Calculated properties

HSE06 predicts that the orthorhombic Sn2AuNi(100) surface [Pmmn] (film 5.8 angstroms in thickness) (remark: doubtful) has a density of states within about 0.2 eV of the Fermi level of 0.459 states/eV per atom. PBEsol predicts that a (110) film of DyAl (about 10 Å thick) has a work function of 3.22 eV. HSEsol gives orthorhombic RhNbP [Pnma] a density of states within about 0.4 eV of the Fermi level of 0.450 states/eV per atom. EAM (force field) predicts that the orthorhombic Ni5Pd2Co(001) surface [Immm] (film 7.5 angstroms in thickness) has a surface energy of 2.25 J/m2. HSE06+D3(BJ) gives a two-dimensional structure of monoclinic Sn3TaS2Se6 [P2/m] (1 ML) a density of states within about 0.2 eV of the Fermi level of 0.115 states/eV per atom. HSE06+D3(BJ) predicts that a sheet of Sn5S8Se2 [C2/m] (1 layer) (remark: doubtful: it includes the strain energy of another functional's geometry) has a formation energy of -0.47 eV/atom. N12 predicts that rhombohedral ZrS2 [R-3m] has an electron effective mass of 0.62 m_e. HISS gives a neutral vacant hydrogen site (site 4 of 4) in a sheet of CuC3NH4I (40 atoms per supercell) (remark: doubtful) a calculated widest gap near the Fermi level of 1.673 eV.